Task: estimate the HSE06 result for a N-on-Ga antisite in GaN (charge -1, spin 1/2, about Cs symmetry, nucleus: N with 2 N at 1.46 Å, part of the defect and with the most spin).
Answer: ¹⁴N HFC principal value Aii (lowest in magnitude) 4.67 MHz, ¹⁴N principal hyperfine coupling constant (middle by magnitude) 5.94 MHz, ¹⁴N HFC tensor principal value of greatest magnitude 127 MHz and part of the ¹⁴N hyperfine constant a_iso due to core-electron spin polarization -40.2 MHz

Task: estimate the HSE06 result for the vacancy–F complex (V_Si–F_O) in orthorhombic Si2N2O in Cmc2_1 (charge -2, spin 1/2, about C1 symmetry, nucleus: N with 3 Si at 1.72 to 1.76 Å, 2.63 Å from the atom with the most spin).
Answer: ¹⁴N HFC principal value Aii (lowest in magnitude) 6.15 MHz, ¹⁴N principal hyperfine coupling constant (middle by magnitude) 6.25 MHz, ¹⁴N HFC tensor principal value of greatest magnitude 14.7 MHz and part of the ¹⁴N hyperfine constant a_iso due to core-electron spin polarization -2.50 MHz

Q: What does HSE06 give for the O–O complex (O_i–O_i) in beta-Si3N4 (charge -1, spin 1/2, about C1 symmetry, nucleus: N with 1 N at 1.36 Å and 2 Si at 1.71 to 2.14 Å, part of the defect and with the most spin)?
A: The ¹⁴N HFC principal value Aii (lowest in magnitude) is 4.24 MHz, the ¹⁴N principal hyperfine coupling constant (middle by magnitude) is 6.52 MHz, the ¹⁴N HFC tensor principal value of greatest magnitude is 120 MHz and the part of the ¹⁴N hyperfine constant a_iso due to core-electron spin polarization is -38.6 MHz.

Q: What does HSE06 give for O on N's site next to a vacancy of Al in wurtzite AlN in P63mc (charge 0, spin 1, about Cs symmetry, nucleus: N with 3 Al at 1.82 to 1.83 Å, 3.36 Å from the atom with the most spin)?
A: The ¹⁴N HFC principal value Aii (lowest in magnitude) is 4.11 MHz, the ¹⁴N principal hyperfine coupling constant (middle by magnitude) is 4.57 MHz, the ¹⁴N HFC tensor principal value of greatest magnitude is 21.7 MHz and the part of the ¹⁴N hyperfine constant a_iso due to core-electron spin polarization is -5.89 MHz.

Task: estimate the HSE06 result for a N substitutional on O in baddeleyite (ZrO2) (charge 0, spin 1/2, on the O site with 3 Zr at a mean 2.09 Å, about C1 symmetry, nucleus: N with 3 Zr at 2.12 to 2.20 Å, part of the defect and with the most spin) (remark: this charge is never the stable one).
Answer: ¹⁴N HFC principal value Aii (lowest in magnitude) -20.0 MHz, ¹⁴N principal hyperfine coupling constant (middle by magnitude) -20.7 MHz, ¹⁴N HFC tensor principal value of greatest magnitude 87.4 MHz and part of the ¹⁴N hyperfine constant a_iso due to core-electron spin polarization -36.5 MHz

Task: estimate the HSE06 result for the N–N complex (N_O–N_O) in monoclinic InGaZnO4 in P2/m (Ga and Zn ordered in rows, charge +3, spin 1/2, on the O site with 2 Ga and 2 Zn at a mean 1.99 Å and the O site with 1 Ga and 3 In at a mean 2.15 Å, about Cs symmetry, nucleus: N with 1 N at 1.18 Å and 1 Ga at 1.98 Å, part of the defect, 1.18 Å from the atom with the most spin).
Answer: ¹⁴N HFC principal value Aii (lowest in magnitude) -11.9 MHz, ¹⁴N principal hyperfine coupling constant (middle by magnitude) -15.4 MHz, ¹⁴N HFC tensor principal value of greatest magnitude 36.8 MHz and part of the ¹⁴N hyperfine constant a_iso due to core-electron spin polarization -14.6 MHz

Q: What does HSE06 give for the F–N complex (F_i–N_C) in 4H-SiC (4H polytype, charge +1, spin 1/2, on the quasi-cubic site of C, about Cs symmetry, nucleus: N with 3 Si at 1.79 to 1.91 Å and 1 F at 1.95 Å, part of the defect and with the most spin) (remark: this charge is never the stable one)?
A: The ¹⁴N HFC principal value Aii (lowest in magnitude) is -1.09 MHz, the ¹⁴N principal hyperfine coupling constant (middle by magnitude) is -1.56 MHz, the ¹⁴N HFC tensor principal value of greatest magnitude is 105 MHz and the part of the ¹⁴N hyperfine constant a_iso due to core-electron spin polarization is -36.1 MHz.

Task: estimate the HSE06 result for the H–vacancy complex (H_i–V_N) in h-BN (at the measured lattice, charge +1, spin 1/2, about Cs symmetry, nucleus: N with 3 B at 1.39 to 1.47 Å, 1.39 Å from the atom with the most spin, mean of 2 alike) (remark: this charge is never the stable one).
Answer: ¹⁴N HFC principal value Aii (lowest in magnitude) 6.99 MHz, ¹⁴N principal hyperfine coupling constant (middle by magnitude) 7.96 MHz, ¹⁴N HFC tensor principal value of greatest magnitude 13.6 MHz and part of the ¹⁴N hyperfine constant a_iso due to core-electron spin polarization -1.05 MHz